Crystal & Symmetry & Theory & Remark & Result & measured \\
\hline
Nb4O10TiV3 & C2/c & r2SCAN+U & - & maximum magnetic moment on an individual atom 2.22 μ_B; net magnetization 0.00 T; E(lowest non-FM order) − E(FM) -180 meV per magnetic atom & - \\
Ni4Ru2Rh & I4/mmm & r2SCAN meta-GGA & the magnetic order is undecided & maximum magnetic moment on an individual atom 0.59 μ_B; net magnetization 0.15 T; magnitude of the spin polarization at the Fermi level 7 % & - \\
Na6O14Ti7 & R-3 & r2SCAN meta-GGA & - & maximum magnetic moment on an individual atom 0.56 μ_B; net magnetization 0.00 T; E(lowest non-FM order) − E(FM) -9 meV per magnetic atom & - \\
Ruddlesden–Popper Sr3V2O7 & I4/mmm & r2SCAN+U & the magnetic order is undecided & maximum magnetic moment on an individual atom 0.75 μ_B; net magnetization 0.00 T & - \\
FeMnNi6 & P-6m2 & r2SCAN meta-GGA & - & maximum magnetic moment on an individual atom 3.52 μ_B; net magnetization 1.45 T; magnitude of the spin polarization at the Fermi level 39 %; E(lowest non-FM order) − E(FM) 89 meV per magnetic atom & - \\
C8F18Li18Mn4Ni3O24Zn & P-1 & r2SCAN meta-GGA & the magnetic order is undecided & maximum magnetic moment on an individual atom 4.23 μ_B; net magnetization 0.03 T; E(lowest non-FM order) − E(FM) -11 meV per magnetic atom & - \\
F6K2Os & P-3m1 & r2SCAN+rVV10 & the magnetic order is undecided & maximum magnetic moment on an individual atom 1.03 μ_B; net magnetization 0.00 T; E(lowest non-FM order) − E(FM) -1 meV per magnetic atom & - \\
Co7Pt6 & R-3m & r2SCAN meta-GGA & - & maximum magnetic moment on an individual atom 2.15 μ_B; net magnetization 1.11 T; magnitude of the spin polarization at the Fermi level 69 %; E(lowest non-FM order) − E(FM) 39 meV per magnetic atom & - \\
CoPd3 & P63/mmc & r2SCAN meta-GGA & - & maximum magnetic moment on an individual atom 2.35 μ_B; net magnetization 0.65 T; magnitude of the spin polarization at the Fermi level 73 %; E(lowest non-FM order) − E(FM) 30 meV per magnetic atom & CoPd3 (phase not stated): ordered moment 1.92 μB (for Co, neutron diffraction); CoPd3 (phase not stated): saturation moment per atom 0.85 μB (extrapolated to 0 K and infinite field, magnetic induction) \\
CsK2Fe8Te8 & Immm & r2SCAN meta-GGA & - & maximum magnetic moment on an individual atom 3.13 μ_B; net magnetization 0.00 T; magnitude of the spin polarization at the Fermi level 0.00 %; E(lowest non-FM order) − E(FM) -111 meV per magnetic atom & - \\
KNiO2 & P-1 & r2SCAN+U & - & maximum magnetic moment on an individual atom 0.92 μ_B; net magnetization 0.00 T; E(lowest non-FM order) − E(FM) -19 meV per magnetic atom & - \\
NbO4Ti & Pc & r2SCAN+U & - & maximum magnetic moment on an individual atom 0.68 μ_B; net magnetization 0.17 T; E(lowest non-FM order) − E(FM) 1 meV per magnetic atom & - \\
CuZnZr2 & Fm-3m & r2SCAN meta-GGA & the magnetic order is undecided & maximum magnetic moment on an individual atom 0.26 μ_B; net magnetization 0.00 T; magnitude of the spin polarization at the Fermi level 0.00 %; E(lowest non-FM order) − E(FM) -1 meV per magnetic atom & - \\
Fe8O9 & P-1 & r2SCAN+U & - & maximum magnetic moment on an individual atom 3.95 μ_B; net magnetization 0.00 T; E(lowest non-FM order) − E(FM) -49 meV per magnetic atom & - \\
CaNbO3 & Pnma & r2SCAN meta-GGA & the magnetic order is undecided & maximum magnetic moment on an individual atom 0.16 μ_B; net magnetization 0.00 T; magnitude of the spin polarization at the Fermi level 0.00 %; E(lowest non-FM order) − E(FM) -4 meV per magnetic atom & - \\
Cs2RbFeF6 & Fm-3m & r2SCAN+U & the magnetic order is undecided & maximum magnetic moment on an individual atom 4.10 μ_B; net magnetization 0.00 T; E(lowest non-FM order) − E(FM) 0.0 meV per magnetic atom & - \\